{"compound": "hydroxylated anatase TiO2(001), with 4.7 terminal OH per nm²", "system": "surface Ti atom (bonded to 6 O; 1.5 Å below the adsorbate-free surface's top heavy atom) beside intact adsorbed BuPO3H2, coverage 0.78 per nm²", "method": "r2SCAN ΔSCF on r2SCAN+rVV10 geometries", "remark": "its lab check passed, but had no case like this; the real surface's full reconstruction is left out; less sure for a transition metal in a compound", "Ti 2p3/2 core-level shift with respect to the substrate line [eV]": -0.44, "initial-state component of the Ti 2p3/2 binding energy shift with respect to the substrate line [eV]": -0.80, "relaxation contribution to the Ti 2p3/2 chemical shift with respect to the substrate peak [eV]": 0.36}
{"compound": "bare TiN(100)", "system": "surface Ti atom (bonded to 5 N, and to C of the adsorbate; 0.1 Å above the adsorbate-free surface's top heavy atom; one of 2 alike) beside intact adsorbed C2H2, coverage 0.86 per nm²", "method": "PBEsol ΔSCF on r2SCAN+rVV10 geometries", "remark": "its lab check passed, but had no case like this", "Ti 2p3/2 core-level shift with respect to the substrate line [eV]": 0.15}
{"compound": "clean (001) face of TiSi2 in the C54 structure", "system": "surface Ti atom (bonded to 8 Si, and to C of the adsorbate; level with the adsorbate-free surface's top heavy atom) beside reacted SiMe3F (split into C3H9Si (on Si and Ti) and F (on Ti)), adsorbed at an areal density of 0.64/nm²", "method": "r2SCAN ΔSCF on r2SCAN+rVV10 geometries", "remark": "its lab check passed, but had no case like this; the thin slab distorts; the surface is metastable, as it has a lower form; other products may be lower", "Ti 2p3/2 core-level shift with respect to the substrate line [eV]": 0.56, "initial-state component of the Ti 2p3/2 binding energy shift with respect to the substrate line [eV]": 0.97, "relaxation contribution to the Ti 2p3/2 chemical shift with respect to the substrate peak [eV]": -0.41}